## Co$_3$PdGa$_4$ (Pmmm, no. 47)
r2SCAN meta-GGA results
average Bader volume of Co: 12.3 Å3
average Bader volume of Pd: 15.9 Å3
average Bader volume of Ga: 11.8 Å3

## BaIn$_2$Sn$_8$ (C2/m, no. 12)
r2SCAN meta-GGA results
Ba 5d partial density of states at the Fermi level per eV per Ba atom: 0.32
In 5s partial density of states at the Fermi level per eV per In atom: 0.11
In 5p partial density of states at the Fermi level per eV per In atom: 0.31
Sn 5s partial density of states at the Fermi level per eV per Sn atom: 0.091
Sn 5p partial density of states at the Fermi level per eV per Sn atom: 0.31

## Ba$_2$In$_3$Ga$_4$Ge (P$\bar{4}$m2, no. 115)
r2SCAN meta-GGA results
electron occupation of the 4s subshell per gallium atom: 1.2
DOS-weighted average of E − E$_F$ over occupied Ga 4s states: -6.30 eV
electron occupation of the 4p subshell per gallium atom: 2.3
DOS-weighted average of E − E$_F$ over occupied Ga 4p states: -3.08 eV
electron occupation of the 4s subshell per germanium atom: 1.5
DOS-weighted average of E − E$_F$ over occupied Ge 4s states: -7.97 eV

## Ni$_4$Rh$_3$Ir (C2/m, no. 12), 193Ir Mössbauer spectrum
r2SCAN meta-GGA results
δ(Ir) relative to metallic Ir: 0.67 mm/s

## NiAuSb4 (P21/c)
r2SCAN meta-GGA results
remark: metallic, and in good metals electrons carry most of the heat
K/G: 1.96
longitudinal sound velocity: 4.06 km/s
shear sound velocity: 2.24 km/s
Debye sound velocity v$_D$: 2.49 km/s
Debye characteristic temperature: 262 K
minimum lattice contribution to the thermal conductivity: 0.59 W/(m·K)

## Y$_3$InO (P$\bar{1}$, no. 2)
r²SCAN+rVV10 results
In-site V$_{zz}$: 6.17 ×10²¹ V/m²
In quadrupolar asymmetry parameter η$_Q$: 0.63
absolute value of eQV_zz/h at the indium nucleus: 115 MHz
highest NQR transition frequency for In: 18.6 MHz
O-site V$_{zz}$: 0.95 ×10²¹ V/m²
O quadrupolar asymmetry parameter η$_Q$: 0.74

## LaYIn$_2$Se$_4$ (P2/m, no. 10)
r²SCAN+rVV10 results
shear elastic modulus: 22.2 GPa
E-modulus: 56.3 GPa
lateral contraction ratio ν: 0.27
crystallographic density D$_x$: 5.42 g cm⁻³
inverse volume compressibility: 40.3 GPa
Ranganathan–Ostoja-Starzewski anisotropy index: 0.78

## Cs2SbHCl6 (Cm)
r²SCAN+rVV10 results
absolute value of eQV_zz/h at the antimony nucleus: 131 MHz
highest NQR transition frequency for Sb: 37.1 MHz
H-site V$_{zz}$: 0.68 ×10²¹ V/m²
H quadrupolar asymmetry parameter η$_Q$: 0.00
absolute value of eQV_zz/h at the hydrogen nucleus: 0.047 MHz
highest NQR transition frequency for H: 0.035 MHz